Simulation summary

Q: What does AM05 give for AcHgO6I (P312) (-1.5% biaxial strain in the (0001) plane)?
A: The calculated smallest direct gap is 1.712 eV.

Q: What does GGA-PBEsol give for Pd2LaBaAs2 (P-3m1)?
A: The formation energy is -1.13 eV/atom.